[DFT (r2SCAN)] CdSe (P63/mmc): crystallographic density Dx = 6.806 g cm⁻³, avg. NN distance rNN = 2.858 angstrom, cell parameter a = 4.022 angstrom, unit-cell parameter c = 6.667 angstrom, shortest Cd–X distance (X any atom) = 2.858 angstrom; vs measured: CdSe (wurtzite, P63mc): density = 5.6738 g/cm³ (298 K, X-ray density)
[DFT-PBEsol] ZrWO5 (I4mm), P = 20 GPa: crystallographic density Dx = 6.194 g cm⁻³, avg. NN distance rNN = 1.819 angstrom, minimum first-shell distance around O = 1.692 angstrom, longest O–X distance (X = first-shell neighbor) = 2.006 angstrom, dilatation ΔV/V = -30.20 %
[rev-vdW-DF2] GeSc4Te7 (P-3m1): crystallographic density Dx = 5.429 g cm⁻³, avg. NN distance rNN = 2.887 angstrom, cell parameter a = 4.128 angstrom, unit-cell parameter c = 23.74 angstrom, mean bond length between the Sc site and its 6 nearest neighbours = 2.942 angstrom
[DFT-PBE] Ga2CGe (P6_3/mmc): crystallographic density Dx = 6.328 g cm⁻³, avg. NN distance rNN = 2.333 angstrom, cell parameter a = 3.210 angstrom, unit-cell parameter c = 13.18 angstrom, mean bond length between the Ga site and its 3 nearest neighbours = 2.152 angstrom
[DFT-PBE] MnZr2Al (Fm-3m): crystallographic density Dx = 6.146 g cm⁻³, avg. NN distance rNN = 2.852 angstrom, cell parameter a = 6.586 angstrom, mean bond length between the Mn site and its 8 nearest neighbours = 2.852 angstrom
[DFT-PBEsol] TaMnGa2 (Cmmm): crystallographic density Dx = 10.66 g cm⁻³, avg. NN distance rNN = 2.663 angstrom, cell parameter a = 5.480 angstrom, unit cell dimension b = 10.92 angstrom, unit-cell parameter c = 3.908 angstrom, mean bond length between the Ta site and its 12 nearest neighbours = 2.766 angstrom
[DFT (LDA)] Sc2YAlO6 (R3): crystallographic density Dx = 4.628 g cm⁻³, avg. NN distance rNN = 1.968 angstrom, cell parameter a = 5.277 angstrom, unit-cell parameter c = 13.47 angstrom, mean bond length between the Y site and its 6 nearest neighbours = 2.283 angstrom
[DFT-PBEsol] Tl3ZnCl5 (I4/mcm): crystallographic density Dx = 5.870 g cm⁻³, avg. NN distance rNN = 2.664 angstrom, cell parameter a = 8.214 angstrom, unit-cell parameter c = 14.35 angstrom, average Tl-site bond length (first coordination sphere) = 3.319 angstrom
[DFT-PBEsol] SrCd3O4 (R-3m): crystallographic density Dx = 7.324 g cm⁻³, avg. NN distance rNN = 2.391 angstrom, cell parameter a = 3.434 angstrom, unit-cell parameter c = 32.56 angstrom, mean bond length between the Cd site and its 6 nearest neighbours = 2.380 angstrom
[DFT (r2SCAN)] Sn3Si3N8 (R3): crystallographic density Dx = 5.385 g cm⁻³, avg. NN distance rNN = 1.802 angstrom, cell parameter a = 9.776 angstrom, unit-cell parameter c = 6.175 angstrom, mean bond length between the Sn site and its 4 nearest neighbours = 2.008 angstrom
[DFT-PBEsol] CdHgSe2 (R3m): crystallographic density Dx = 6.830 g cm⁻³, avg. NN distance rNN = 2.646 angstrom, cell parameter a = 4.330 angstrom, unit-cell parameter c = 21.15 angstrom, mean bond length between the Se site and its 4 nearest neighbours = 2.649 angstrom
[PBE+D3(BJ)] SnPt2Te6 (P-3m1): crystallographic density Dx = 9.045 g cm⁻³, avg. NN distance rNN = 2.805 angstrom, cell parameter a = 4.087 angstrom, unit-cell parameter c = 16.18 angstrom, mean bond length between the Te site and its 3 nearest neighbours = 2.807 angstrom
[DFT (LDA)] LiNi4Au2Cd (Pmmm): crystallographic density Dx = 12.00 g cm⁻³, avg. NN distance rNN = 2.571 angstrom, cell parameter a = 2.755 angstrom, unit cell dimension b = 5.400 angstrom, unit-cell parameter c = 6.961 angstrom, mean bond length between the Ni site and its 12 nearest neighbours = 2.641 angstrom
[rVV10] FeNbTe2Se2 (P-6m2): crystallographic density Dx = 6.500 g cm⁻³, avg. NN distance rNN = 2.656 angstrom, cell parameter a = 3.580 angstrom, unit-cell parameter c = 12.94 angstrom, mean bond length between the Te site and its 3 nearest neighbours = 2.817 angstrom
[DFT-PBEsol] ZnTe (F-43m), +1.6% biaxial strain in the (001) plane: crystallographic density Dx = 5.659 g cm⁻³, avg. NN distance rNN = 2.640 angstrom, minimum first-shell distance around Zn = 2.640 angstrom, longest Zn–X distance (X = first-shell neighbor) = 2.640 angstrom, lattice strain perpendicular to the (001) planes = -1.817 %; vs measured: unstrained ZnTe (zincblende, F-43m): density = 5.72 g/cm³ (300 K)
[DFT-PBE] Sn (R-3): crystallographic density Dx = 6.129 g cm⁻³, avg. NN distance rNN = 2.904 angstrom, cell parameter a = 11.51 angstrom, unit-cell parameter c = 6.729 angstrom, shortest Sn–X distance (X any atom) = 2.904 angstrom; vs measured: Sn (β, white, I41/amd): density = 7298 kg/m³ (298 K)
[DFT-PBE] CuSO4 (F-43m): crystallographic density Dx = 2.146 g cm⁻³, avg. NN distance rNN = 1.559 angstrom, cell parameter a = 7.905 angstrom, mean bond length between the Cu site and its 4 nearest neighbours = 1.940 angstrom; vs measured: CuSO4 (chalcocyanite, Pnma): density = 3.89 g/cm³ (calculated from the cell, X-ray cell)
[DFT-PBEsol] Al2O3 (R3m), P = 7.5 GPa: crystallographic density Dx = 3.839 g cm⁻³, avg. NN distance rNN = 1.847 angstrom, shortest Al–X distance (X any atom) = 1.726 angstrom; vs measured: Al2O3 (corundum, R-3c) at ambient pressure: density = 3.9 g/cm³ (sapphire)
[DFT-PBE] SiGe (P6_3/mmc): crystallographic density Dx = 4.540 g cm⁻³, avg. NN distance rNN = 2.644 angstrom, cell parameter a = 3.833 angstrom, unit-cell parameter c = 5.792 angstrom, shortest Si–X distance (X any atom) = 2.644 angstrom
[DFT-PBE] Nb (Im-3m): crystallographic density Dx = 8.558 g cm⁻³, avg. NN distance rNN = 2.861 angstrom, cell parameter a = 3.304 angstrom, mean bond length between the Nb site and its 8 nearest neighbours = 2.861 angstrom; vs measured: density = 8.57 g/cm³ (bc cubic, 293 K), a = 3.296 Å (bcc)
[DFT-PBEsol] GaB3As4 (P3m1): crystallographic density Dx = 5.375 g cm⁻³, avg. NN distance rNN = 2.114 angstrom, cell parameter a = 3.488 angstrom, unit-cell parameter c = 11.79 angstrom, mean bond length between the B site and its 4 nearest neighbours = 2.111 angstrom
[rVV10] YPbSbI2 (P-6m2): crystallographic density Dx = 4.401 g cm⁻³, avg. NN distance rNN = 3.206 angstrom, cell parameter a = 4.918 angstrom, unit-cell parameter c = 12.10 angstrom, mean bond length between the Sb site and its 3 nearest neighbours = 2.839 angstrom
[DFT (r2SCAN)] Zr3HfO8 (Pmmm): crystallographic density Dx = 7.361 g cm⁻³, avg. NN distance rNN = 2.191 angstrom, cell parameter a = 3.590 angstrom, unit cell dimension b = 5.077 angstrom, unit-cell parameter c = 7.180 angstrom, mean bond length between the Hf site and its 8 nearest neighbours = 2.186 angstrom
[DFT-PBEsol] Ca3CrReSe7 (I4mm): crystallographic density Dx = 5.265 g cm⁻³, avg. NN distance rNN = 2.590 angstrom, cell parameter a = 4.259 angstrom, unit-cell parameter c = 31.69 angstrom, mean bond length between the Cr site and its 5 nearest neighbours = 2.414 angstrom